When PaY2Tl2S6 in #12 is calculated with r²SCAN+rVV10, the mh* (∥ b) is 27 m0 and the mh* along a is 32 m0.